Calculated properties

Compound; Space group; Method; Calculated smallest direct gap [eV]
InGaCdO4; R3m; r2SCANh; 2.002